[r²SCAN] HfNbMo6 in Amm2: CIE L* = 82, CIELAB a* (+ red, − green) = -1, b* value = 2, metric chroma C*ab = 2
[r2SCAN+rVV10] In6GaBi2 in Amm2: CIE L* = 91, CIELAB a* (+ red, − green) = -1, b* value = 0.00, metric chroma C*ab = 1
[r²SCAN] Mg6PdAg5 in P2/m: CIE L* = 86, CIELAB a* (+ red, − green) = 1, b* value = -7, metric chroma C*ab = 7
[r²SCAN] Sr3Pd7Zn2 in R-3m: CIE L* = 80, CIELAB a* (+ red, − green) = 0.00, b* value = 4, metric chroma C*ab = 4
[r²SCAN] La6YAg5 in Cmmm: CIE L* = 82, CIELAB a* (+ red, − green) = -1, b* value = 10, metric chroma C*ab = 10
[r²SCAN] Zr5RuSb2 in I4/mcm: CIE L* = 74, CIELAB a* (+ red, − green) = -1, b* value = 1, metric chroma C*ab = 1
[r²SCAN] SrPtCuAl5 in Imm2: CIE L* = 80, CIELAB a* (+ red, − green) = -1, b* value = -3, metric chroma C*ab = 3
[r²SCAN] Gd2SnH2 in I4/mmm: CIE L* = 73, CIELAB a* (+ red, − green) = 4, b* value = -5, metric chroma C*ab = 6
[r²SCAN] Sr3Pt2Si2 in Immm: CIE L* = 80, CIELAB a* (+ red, − green) = 1, b* value = 2, metric chroma C*ab = 3
[r²SCAN] ScCr6Si6 in P6/mmm: CIE L* = 76, CIELAB a* (+ red, − green) = -2, b* value = 4, metric chroma C*ab = 5
[r²SCAN] BaNiPtIn2 in P4/nmm: CIE L* = 81, CIELAB a* (+ red, − green) = 0.00, b* value = 13, metric chroma C*ab = 13
[r²SCAN] ScCu4In in F-43m: CIE L* = 87, CIELAB a* (+ red, − green) = 1, b* value = 9, metric chroma C*ab = 9
[r²SCAN] Ca3MgPd3 in Cmcm: CIE L* = 78, CIELAB a* (+ red, − green) = 4, b* value = 12, metric chroma C*ab = 12
[r²SCAN] Nb8PdSi2Sb4 in I-42m: CIE L* = 78, CIELAB a* (+ red, − green) = 0.00, b* value = 4, metric chroma C*ab = 4
[r²SCAN] V8Os in I4/mmm: CIE L* = 80, CIELAB a* (+ red, − green) = -1, b* value = 2, metric chroma C*ab = 3
[r2SCAN+rVV10] BiSb4S8 in F-43m: CIE L* = 68, CIELAB a* (+ red, − green) = -3, b* value = -1, metric chroma C*ab = 4
[r²SCAN] DyRh3C in Pm-3m: CIE L* = 79, CIELAB a* (+ red, − green) = -6, b* value = 0.00, metric chroma C*ab = 6
[r²SCAN] VSi2 (vanadium disilicide) in I4/mmm: CIE L* = 72, CIELAB a* (+ red, − green) = -5, b* value = -2, metric chroma C*ab = 5
[r²SCAN] TaPd2 in Immm: CIE L* = 76, CIELAB a* (+ red, − green) = 1, b* value = 0.00, metric chroma C*ab = 1
[r²SCAN] Ca7Ag2Au2 in Imm2: CIE L* = 89, CIELAB a* (+ red, − green) = -3, b* value = 8, metric chroma C*ab = 8
[r²SCAN] Sr2Ru12P7 in P-6: CIE L* = 77, CIELAB a* (+ red, − green) = 1, b* value = 2, metric chroma C*ab = 3
[r²SCAN] Ta3NbMn2 in P4/mmm: CIE L* = 80, CIELAB a* (+ red, − green) = 0.00, b* value = 1, metric chroma C*ab = 1
[r²SCAN] Ca5CuAg2 in Pbam: CIE L* = 89, CIELAB a* (+ red, − green) = -2, b* value = 8, metric chroma C*ab = 8
[r²SCAN] PdCuAu in I4mm: CIE L* = 82, CIELAB a* (+ red, − green) = 0.00, b* value = 5, metric chroma C*ab = 5
[r²SCAN] Ti6C4Bi in Cmcm: CIE L* = 73, CIELAB a* (+ red, − green) = 0.00, b* value = -1, metric chroma C*ab = 1
[r²SCAN] MgRh3Ge7 in R-3c: CIE L* = 78, CIELAB a* (+ red, − green) = 1, b* value = 1, metric chroma C*ab = 1
[r²SCAN] RuRh3 in P4/mmm: CIE L* = 92, CIELAB a* (+ red, − green) = -1, b* value = 3, metric chroma C*ab = 3
[r²SCAN] Sr3Zn2In2Ge4 in P-3m1: CIE L* = 77, CIELAB a* (+ red, − green) = 3, b* value = -2, metric chroma C*ab = 3
[r²SCAN] Ti3Ta in Pmm2: CIE L* = 80, CIELAB a* (+ red, − green) = 1, b* value = 3, metric chroma C*ab = 3
[r²SCAN] Y6Cu2Al in Immm: CIE L* = 78, CIELAB a* (+ red, − green) = 3, b* value = 4, metric chroma C*ab = 5
[r²SCAN] Pt3Al5Si in C2/c: CIE L* = 91, CIELAB a* (+ red, − green) = -8, b* value = 38, metric chroma C*ab = 39
[r²SCAN] Ca2Au6Ge in Fm-3m: CIE L* = 85, CIELAB a* (+ red, − green) = -3, b* value = -5, metric chroma C*ab = 5